* bare Si(100), with buckled dimers (p(2×2)), surface Si atom (bonded to 3 Si, and to N of the adsorbate; 0.4 Å below the adsorbate-free surface's top heavy atom) beside the adsorbed product of the step Hf(NEtMe)4 → Hf(NEtMe)3* + NEtMe*, coverage 0.85 per nm²: PBEsol ΔSCF on r²SCAN+rVV10 geometries (remark: its lab check passed, but had no case like this; the product may have lower forms) Si 2p3/2 XPS peak position on a binding-energy scale zeroed at the adsorbate-free surface's vacuum level and calibrated with one measured line 104.96 eV, XPS chemical shift of Si 2p3/2 from the substrate component 0.62 eV
* the reaction MoO2Br2(g) + 5 SiH2Cl2(g) → MoSi2(s) + SiBr2(g) + 2 SiO(g) + 10 HCl(g): RPBE//rev-vdW-DF2 (remark: this method missed its lab check, putting depositions too far uphill) ΔE_rxn (electronic) 9.18 eV, reaction free energy at 200 °C with each gas at 1 bar 4.61 eV, reaction free energy at 300 °C with each gas at 1 bar 3.71 eV, reaction free energy at 400 °C with each gas at 1 bar 2.82 eV
* α-quartz SiO2, Au on the Si site (Au_Si), total magnetic moment 0 μB for q = -1 and 1 μB for q = -2: HSE06 (remark: a lower electronic state was found; one vibration describes it poorly; such barriers missed their lab check, and real ones can be far lower) height of the crossing point above the initial-state minimum in the configuration coordinate diagram, electron capture at q = -1 0.08 eV, Marcus barrier for electron capture in charge state -1 0.01 eV, hole capture barrier from Marcus theory (initial charge state -2) 1.77 eV
* Hf2Pt3 intermetallic in I4/mmm, DFT-r2SCAN optimised crystal structure: LAK (remark: the lattice has imaginary phonons at 295 K in one or more functionals) ρ₀λ product along a (constant mean free path approximation) 11.5 ×10⁻¹⁶ Ω m², ρ₀λ product along c (constant mean free path approximation) 19.5 ×10⁻¹⁶ Ω m², ρλ product (constant mean free path, from the direction-averaged conductivity) 13.3 ×10⁻¹⁶ Ω m²